Computed values

MgO in Fm-3m, Pd on Mg's site, charge -1, spin 1/2, about D4h symmetry, nucleus: Mg with 6 O at 2.09 to 2.13 Å, 2.95 Å from the atom with the most spin, mean of 4 alike by hybrid DFT (HSE06) (remark: the isotropic part lacks core polarization) → isotropic part of the ²⁵Mg hyperfine tensor 0.52 MHz, b(²⁵Mg) = (A∥ − a)/2 -0.14 MHz